Calculated properties

1. polar orthorhombic (Pca21) HfO2 with Y on 6.25% of the cation sites and compensating vacancies on 1.56% of the O sites, stress-free, one quasi-random Hf30Y2O63 cell: r2SCAN+rVV10 average clamped static dielectric constant 21.0, long-axis (a) static dielectric constant, strain-clamped 18.6, ε<sub>22</sub>(0), electronic plus ionic, at fixed strain 22.3, static dielectric constant along the polar c axis at fixed strain 22.1
2. amorphous SiO<sub>2</sub> surface with OH at an areal density of 4.1 nm⁻², Cl atom (bonded to Al; accepting an H bond from O) of intact adsorbed AlMe2Cl, coverage = 0.69/nm2: r2SCAN on r2SCAN+rVV10 geometries (remark: one small patch, and a learned potential made the glass; the surface is metastable, as it has a lower form) ground-state q<sub>Bader</sub>(Cl) -0.82 e, Bader charge on core-ionised Cl, counting the hole's positive charge 0.00 e, core-hole-induced increase in the adsorbate's Bader electron count (overestimates CT) 0.09
3. RuF₄ adsorbed on an aluminum-terminated RuAl(100) slab precovered with 4.7 iodine atoms per nm², A = 1.07 nm²: r2SCAN+rVV10//rev-vdW-DF2 (remark: the same calculation in rev-vdW-DF2 missed its lab check on clean surfaces) surface binding energy of the adsorbate, E<sub>b</sub> (negative if bound) -7.14 eV, change in E<sub>ads</sub> with respect to the pristine surface (positive = less strongly bound) 1.35 eV
4. In<sub>2</sub>O<sub>3</sub> in the amorphous phase, O atom (bonded to 4 In; 3.01 Å from the defect) at interstitial H (charge -1; as a hydroxyl; nearest metals In at 2.9 Å, In at 2.9 Å, In at 2.9 Å, In at 3.0 Å and In at 3.0 Å): LAK on r2SCAN geometries (remark: such values missed their lab check; a learned potential made the glass; it may ionize in a larger cell; metals trap two of the electrons, and in HSE06 such forms are almost never as stable as charge +1; includes a lasting rearrangement of the glass) C_Q(¹⁷O) 2.67 MHz
5. aqueous conversion of [WO2(C2O4)(OH)(H2O)]⁻ (distorted octahedral, singlet, ligand bound by 2 carboxyl O) to [WO2(C2O4)(OH)]⁻ (trigonal bipyramidal, singlet, ligand bound by 2 carboxyl O), balanced by liquid water; ligand, in any protonation state: oxalate: ωB97M-V/SMD//B3LYP-D4 with no outer waters (remark: not checked against measurements) ΔG° at 25 °C 8.9 kJ mol⁻¹
6. hafnium oxide (Pca2<sub>1</sub>, #29), point defect Ir<sub>Hf</sub>: DD-RSH-CAM (remark: spin-orbit coupling matters here, and is left out; less sure for a partly filled d or f shell) (−1/−3) CTL above the VBM 4.86 eV, (−1/−3) CTL below the CBM 2.24 eV
7. pristine (111) facet of Ni, ordered monolayer of the thiol C4H10S (R-SH → RS* + ½ H2, R = butyl), 1-molecule cell, 4.81 molecules/nm²: rev-vdW-DF2 (remark: not checked against measurements) ΔE<sub>rxn</sub> per molecule (vs uncoated surface + gas, negative if favourable) -1.94 eV, area-normalised energy of reaction between the uncoated substrate and the vapour (negative when exothermic) -9.3 eV/nm², bare-surface work function Φ<sub>0</sub> 5.37 eV
8. polar orthorhombic ZrO<sub>2</sub> (space group 29) with a cation-site Sn fraction of 3.12%, fully relaxed, one Zr<sub>31</sub>SnO<sub>64</sub> SQS, lowest unconstrained polarization switching pathway found for 32 f.u.: HSE06 on r2SCAN+rVV10 geometries calculated energy gap (at the transition state) 5.67 eV